Q: What does DFT (PBEsol) give for neutral Co on the Ni site (site 1 of 2) in CoNi3 (space group I4/mmm) (supercell of 32 atoms)?
A: The density of states within about 0.4 eV of the Fermi level is 1.298 states/eV per atom, the spin polarisation near the Fermi level is -66.64 %, the net spin moment of the cell is 29.47 μB and the largest spin moment on one atom is 1.707 μB.

Task: estimate the DFT (PBE) result for the (11-20) surface of O3-NaTiO2 (space group R-3m) (6.0 Å film).
Answer: density of states within about 0.2 eV of the Fermi level 0.500 states/eV per atom